Computed values

Crystal  Case  Method  Result
GaSb  +1.5% uniaxial strain along [111]  PET-OMAD-S (machine-learned potential)  E(ε) − E(0) 1.631 meV per atom; tension-positive uniaxial stress 1.229 GPa
rock-salt LiH  -1% biaxial strain in the (001) plane  MACE-MPA-0 (machine-learned potential)  E(ε) − E(0) 0.499 meV per atom; mean biaxial stress (tension positive) -1.036 GPa